Simulation summary

## gas-phase reaction of Al(N(CH3)2)3 with CH3 to form Al(CH3NCH2)(N(CH3)2)2 and CH4
PW6B95-D3(BJ)//ωB97X-D3(BJ) results
enthalpy of reaction at 298 K: -67.7 kJ mol⁻¹

## gas-phase silylation WH2Cp2 + Si2Cl6 → WH(SiCl3)Cp2 + SiHCl3
ωB97M-V//ωB97X-D3(BJ) results
remark: not checked against measurements
enthalpy of reaction at 298 K: -92.6 kJ mol⁻¹
reaction free energy ΔG at 100 °C and 1 bar: -92.3 kJ mol⁻¹
reaction free energy ΔG at 200 °C and 1 bar: -92.7 kJ mol⁻¹
reaction free energy ΔG at 300 °C and 1 bar: -93.3 kJ mol⁻¹
reaction free energy ΔG at 400 °C and 1 bar: -94.0 kJ mol⁻¹

## InHF2 + SiH4 → InH2F + SiH3F (gas-phase ligand exchange)
PBE0-D3(BJ)//ωB97X-D3(BJ) results
remark: not checked against measurements
enthalpy of reaction at 298 K: -66.6 kJ mol⁻¹

## gas-phase protolysis Ru(acac)3 + HI → Ru(acac)2I + Hacac, Hacac: acetylacetone (enol), acac: acetylacetonate
PW6B95-D3(BJ)//ωB97X-D3(BJ) results
remark: the same calculation in ωB97M-V missed its lab check on transition metals' reaction enthalpies
enthalpy of reaction at 298 K: 29.4 kJ mol⁻¹

## the gas-phase ligand exchange VCl4 + SiH2I2 → VCl3I + SiH2ClI
PBE0-D3(BJ)//ωB97X-D3(BJ) results
remark: not checked against measurements
enthalpy of reaction at 298 K: -10.3 kJ mol⁻¹

## protonolysis reaction WO2Cl2(g) + H2O2(g) → WO2(OOH)Cl(g) + HCl(g)
PBE0-D3(BJ)//ωB97X-D3(BJ) results
remark: the same calculation in ωB97M-V missed its lab check on transition metals' reaction enthalpies
enthalpy of reaction at 298 K: 14.3 kJ mol⁻¹

## the gas-phase ligand exchange WH3F3 + AlH3 → WH4F2 + AlH2F
PW6B95-D3(BJ)//ωB97X-D3(BJ) results
remark: not checked against measurements
enthalpy of reaction at 298 K: -67.9 kJ mol⁻¹

## the gas-phase abstraction Cu(P(CH3)3)(acac) + OH → Cu(P(CH2)(CH3)2)(acac) + H2O, acac: acetylacetonate
r2SCAN-D4//ωB97X-D3(BJ) results
remark: the same calculation in ωB97M-V missed its lab check on transition metals' reaction enthalpies
enthalpy of reaction at 298 K: -90.7 kJ mol⁻¹

## the gas-phase ligand exchange SiCl2(CH3)2 + Al(CH3)3 → SiCl(CH3)3 + Al(CH3)2Cl
CCSD(T)//ωB97X-D3(BJ) results
remark: not checked against measurements
enthalpy of reaction at 298 K: -76.2 kJ mol⁻¹

## the gas-phase insertion AlCl3 + GeH2 → Al(GeH2Cl)Cl2
PW6B95-D3(BJ)//ωB97X-D3(BJ) results
remark: the bond is only partly broken in the product
enthalpy of reaction at 298 K: -124.0 kJ mol⁻¹

## the gas-phase insertion WO2Cl2 + GeH2 → WO2(GeH2Cl)Cl
PBE0-D3(BJ)//ωB97X-D3(BJ) results
remark: the same calculation in ωB97M-V missed its lab check on transition metals' reaction enthalpies
enthalpy of reaction at 298 K: -137.9 kJ mol⁻¹

## protonolysis reaction Ti(NH2)I3(g) + NH3(g) → Ti(NH2)2I2(g) + HI(g)
ωB97M-V//ωB97X-D3(BJ) results
remark: this method missed its lab check on transition metals' reaction enthalpies
enthalpy of reaction at 298 K: 45.9 kJ mol⁻¹
reaction free energy ΔG at 100 °C and 1 bar: 48.3 kJ mol⁻¹
reaction free energy ΔG at 200 °C and 1 bar: 48.0 kJ mol⁻¹
reaction free energy ΔG at 300 °C and 1 bar: 47.3 kJ mol⁻¹
reaction free energy ΔG at 400 °C and 1 bar: 46.3 kJ mol⁻¹

## protonolysis reaction AlH2(C2H5)(g) + H2(g) → AlH3(g) + C2H6(g)
PW6B95-D3(BJ)//ωB97X-D3(BJ) results
enthalpy of reaction at 298 K: -23.2 kJ mol⁻¹

## gas-phase SiHCl3 activation by Rh(CH2CHCH2)(CO) through oxidative addition to yield RhH(CH2CHCH2)(SiCl3)(CO)
r2SCAN-D4//ωB97X-D3(BJ) results
remark: the same calculation in ωB97M-V missed its lab check on transition metals' reaction enthalpies; the bond is only partly broken in the product
enthalpy of reaction at 298 K: -167.6 kJ mol⁻¹

## the gas-phase protolysis YCp3 + N2H4 → Y(NH2NH)Cp2 + CpH
ωB97M-V//ωB97X-D3(BJ) results
remark: this method missed its lab check on transition metals' reaction enthalpies
enthalpy of reaction at 298 K: 46.9 kJ mol⁻¹
reaction free energy ΔG at 100 °C and 1 bar: 30.7 kJ mol⁻¹
reaction free energy ΔG at 200 °C and 1 bar: 26.6 kJ mol⁻¹
reaction free energy ΔG at 300 °C and 1 bar: 22.4 kJ mol⁻¹
reaction free energy ΔG at 400 °C and 1 bar: 18.2 kJ mol⁻¹

## F + Ta(CH3)3Cl2 → HF + Ta(CH2)(CH3)2Cl2 (abstraction, gas phase)
r2SCAN-D4//ωB97X-D3(BJ) results
remark: the same calculation in ωB97M-V missed its lab check on transition metals' reaction enthalpies
enthalpy of reaction at 298 K: -168.0 kJ mol⁻¹

## gas-phase reaction HfCl4 + SiH3OSiOSiH3 → Hf(SiCl(OSiH3)2)Cl3, second reactant: a molecular model of a twofold Si, which is a silylene; surface modeled: silica
PW6B95-D3(BJ)//ωB97X-D3(BJ) results
remark: not checked against measurements; the new group bends back onto the metal, which a surface may not allow
enthalpy of reaction at 298 K: -51.1 kJ mol⁻¹

## gas-phase protolysis Pt(CH3)(NH2)2Cp + NH3 → Pt(NH2)3Cp + CH4
CCSD(T)//ωB97X-D3(BJ) results
remark: the same calculation in ωB97M-V missed its lab check on transition metals' reaction enthalpies; a ground state's spin is unsure
enthalpy of reaction at 298 K: 32.1 kJ mol⁻¹

## the gas-phase protolysis WCl5 + H2O2 → W(OOH)Cl4 + HCl
PW6B95-D3(BJ)//ωB97X-D3(BJ) results
remark: the same calculation in ωB97M-V missed its lab check on transition metals' reaction enthalpies; strong spin-orbit coupling is left out
enthalpy of reaction at 298 K: -20.7 kJ mol⁻¹

## gas-phase silylation reaction VOCl3 + Si2Cl6 → VO(SiCl3)Cl2 + SiCl4
CCSD(T)//ωB97X-D3(BJ) results
remark: not checked against measurements; a species has a lower, rearranged form
enthalpy of reaction at 298 K: 9.6 kJ mol⁻¹

## protonolysis reaction PtF6(g) + N2H4(g) → Pt(NH2NH)F5(g) + HF(g)
ωB97M-V//ωB97X-D3(BJ) results
remark: this method missed its lab check on transition metals' reaction enthalpies; a species has a lower, rearranged form; strong spin-orbit coupling is left out
enthalpy of reaction at 298 K: -349.9 kJ mol⁻¹
reaction free energy ΔG at 100 °C and 1 bar: -355.7 kJ mol⁻¹
reaction free energy ΔG at 200 °C and 1 bar: -357.3 kJ mol⁻¹
reaction free energy ΔG at 300 °C and 1 bar: -359.3 kJ mol⁻¹
reaction free energy ΔG at 400 °C and 1 bar: -361.3 kJ mol⁻¹

## protonolysis reaction AlHF2(g) + H2(g) → AlH2F(g) + HF(g)
PBE0-D3(BJ)//ωB97X-D3(BJ) results
enthalpy of reaction at 298 K: 166.2 kJ mol⁻¹

## the gas-phase ligand exchange VOCl3 + SiH2Cl2 → VH(O)Cl2 + SiHCl3
ωB97M-V//ωB97X-D3(BJ) results
remark: not checked against measurements
enthalpy of reaction at 298 K: 24.4 kJ mol⁻¹
reaction free energy ΔG at 100 °C and 1 bar: 20.5 kJ mol⁻¹
reaction free energy ΔG at 200 °C and 1 bar: 19.4 kJ mol⁻¹
reaction free energy ΔG at 300 °C and 1 bar: 18.3 kJ mol⁻¹
reaction free energy ΔG at 400 °C and 1 bar: 17.1 kJ mol⁻¹

## formation of RuO(CO)3 and N2 from Ru(CO)3 and N2O by gas-phase O-atom transfer
ωB97M-V//ωB97X-D3(BJ) results
remark: this method missed its lab check on transition metals' reaction enthalpies
enthalpy of reaction at 298 K: -256.4 kJ mol⁻¹
reaction free energy ΔG at 100 °C and 1 bar: -253.8 kJ mol⁻¹
reaction free energy ΔG at 200 °C and 1 bar: -252.7 kJ mol⁻¹
reaction free energy ΔG at 300 °C and 1 bar: -251.6 kJ mol⁻¹
reaction free energy ΔG at 400 °C and 1 bar: -250.4 kJ mol⁻¹

## protonolysis reaction WBr5(g) + HCOOH(g) → W(HCOO)Br4(g) + HBr(g)
r2SCAN-D4//ωB97X-D3(BJ) (ωB97X-V for some structures) results
remark: the same calculation in ωB97M-V missed its lab check on transition metals' reaction enthalpies; strong spin-orbit coupling is left out
enthalpy of reaction at 298 K: -23.5 kJ mol⁻¹

## the gas-phase abstraction RhF6 + SiCl3 → RhF5 + SiCl3F
PBE0-D3(BJ)//ωB97X-D3(BJ) results
remark: the same calculation in ωB97M-V missed its lab check on transition metals' reaction enthalpies
enthalpy of reaction at 298 K: -435.9 kJ mol⁻¹

## protonolysis reaction SiBr2Cl2(g) + HCl(g) → SiBrCl3(g) + HBr(g)
CCSD(T)//ωB97X-D3(BJ) results
enthalpy of reaction at 298 K: -5.6 kJ mol⁻¹

## gas-phase silylation reaction Al(CH3)2Cl + Si2Cl6 → Al(SiCl3)(CH3)Cl + SiCl3CH3
PW6B95-D3(BJ)//ωB97X-D3(BJ) results
remark: not checked against measurements
enthalpy of reaction at 298 K: -22.7 kJ mol⁻¹

## the gas-phase ligand exchange MoCl5 + Al(N(CH3)2)3 → Mo(N(CH3)2)Cl4 + Al(N(CH3)2)2Cl
r2SCAN-D4//ωB97X-D3(BJ) results
remark: not checked against measurements
enthalpy of reaction at 298 K: -120.0 kJ mol⁻¹

## the gas-phase protolysis RhF5I + HI → RhF4I2 + HF
PW6B95-D3(BJ)//ωB97X-D3(BJ) results
remark: the same calculation in ωB97M-V missed its lab check on transition metals' reaction enthalpies; spin-contaminated; a ground state's spin is unsure; a species has a lower, rearranged form
enthalpy of reaction at 298 K: -162.9 kJ mol⁻¹

## RuF5 + SiH(CH3)3 → RuHF4 + SiF(CH3)3 (gas-phase ligand exchange)
ωB97M-V//ωB97X-D3(BJ) results
remark: not checked against measurements
enthalpy of reaction at 298 K: -249.7 kJ mol⁻¹
reaction free energy ΔG at 100 °C and 1 bar: -250.8 kJ mol⁻¹
reaction free energy ΔG at 200 °C and 1 bar: -251.0 kJ mol⁻¹
reaction free energy ΔG at 300 °C and 1 bar: -251.2 kJ mol⁻¹
reaction free energy ΔG at 400 °C and 1 bar: -251.4 kJ mol⁻¹

## the gas-phase ligand exchange TiHF3 + BH3 → TiH2F2 + BH2F
PW6B95-D3(BJ)//ωB97X-D3(BJ) results
remark: not checked against measurements
enthalpy of reaction at 298 K: 63.6 kJ mol⁻¹